compound, symmetry, system, method, remark, result
Hf₂TiV₆Mn₃, "Immm, No. 71", -, r²SCAN+rVV10, -, formation enthalpy -0.01 eV/atom
CrNi₅, "Cmmm, No. 65", -, HSEsol, doubtful: the cell isn't fully relaxed, magnetization M 1.23 μB per atom
Mg₂Pd₃Sn, "P-3m1, No. 164", -, PET-OMat-S (machine-learned potential), -, wavenumber of the lowest-lying optical phonon at the Brillouin zone centre (negative if imaginary) 75.03 1/cm
Ba₂ScO₃Cl, "P4/nmm, No. 129", -, r²SCAN+D3(BJ), -, formation enthalpy -3.38 eV/atom
Nb₂TiSiC₄, "P3m1, No. 156", -, r²SCAN, without LO-TO splitting, ω_max(Γ) 715 1/cm
CdSn₂Br₆, "C2/m, No. 12", -, HSE, -, directionally averaged hole effective mass (harmonic mean) 0.734 m₀
Cs₂SrMg₂S₄, "C2/m, No. 12", -, r²SCAN+D3(BJ)-ATM, -, formation enthalpy -1.84 eV/atom
LiSnAs, "R-3m, No. 166", -2% (10-10) biaxial strain, SOGGA, -, strain energy E_s 4.868 meV atom⁻¹; average of the two in-plane principal stresses (tension taken as positive) -1.814 GPa
Nb₅W₃, "R32, No. 155", -, LDA, -, computed bandgap energy 0.00 eV
CsYLuF₇, "Amm2, No. 38", -, r²SCAN, -, volume per atom 17.3 Å³ per atom
Pt₃Zn₂Sb, "P-3m1, No. 164", -, GGA-PBEsol, -, electronic density of states near the Fermi level (within about 0.2 eV) 0.313 states/eV per atom; Voigt–Reuss–Hill shear modulus 34.62 GPa; modulus of elasticity (Hill average) 96.20 GPa; elastic stiffness constant C11 255.5 GPa; elastic stiffness constant C12 139.5 GPa; elastic stiffness constant C13 131.2 GPa
NaCuS, P63/mmc, -, RPA@r²SCAN, -, formation enthalpy -0.89 eV/atom